DFT results

When Tc incorporated on the Ga sublattice in indium gallium zinc oxide InGaZnO4 in No. 10 (Ga and Zn ordered in rows, charge 0, spin 2, about Cs symmetry, nucleus: Zn with 4 O at 1.97 to 2.03 Å, 3.14 Å from the atom with the most spin, mean of 2 alike) is calculated with HSE06 hybrid DFT, the ⁶⁷Zn quadrupolar coupling constant CQ is 9.76 MHz, the nuclear quadrupole coupling asymmetry η is 0.75, the ∫(ρ↑ − ρ↓) dV over the atom's Voronoi cell is 0.004 electrons, the s contribution to the site's PAW-sphere spin magnetisation is 0.002 electrons and the d-projected spin magnetization within the atom's PAW sphere is 0.001 electrons.